Simulation summary

[r2SCAN] Ga4S4TeSe in Imm2, in the unit cell of Al4S4TeSe: lowest optical phonon at the zone centre (negative if imaginary) = 55.34 cm⁻¹, mean electronic relative permittivity = 5.448, long-wavelength refractive index (mean over directions) = 2.334